Calculated properties

compound  system  functional  remark  lower limit of log10 of the uptake rate on Cu(111) over that on SiO2 (250 °C)  upper limit of log10 of the uptake rate on Cu(111) over that on SiO2 (250 °C)
bare Cu(111) vs. a-SiO2 (4.1 OH/nm²)  initial uptake of TaCl5 after the inhibitor (dimethylamino)trimethylsilane (100 Pa; a full layer wherever it stays), 10 Pa precursor partial pressure  transition-state theory on rev-vdW-DF2//r²SCAN+rVV10 (no better than guessing on published processes)  this method missed its lab check on sticking probabilities; first steps on ideal surfaces, not a film's selectivity; one patch of a glass that a learned potential made; the limits are for a further step that takes 1 s or no time; the slab has a lower form; this approach missed its lab check on selectivity  9.9  15.0